RuCl(CO)3* → RuCl(CO)2* + CO* on Ru(0001) by rev-vdW-DF2 (remark: an earlier saddle may be higher) -> stretched Ru-C bond length in the TS geometry (bond breaking) 3.02 angstrom, transition-state imaginary-mode wavenumber with immobile slab atoms, sign dropped 73 1/cm, net Bader charge of the adsorbate at the transition state -0.84 e, zero-point energy contribution to the forward activation barrier -0.01 eV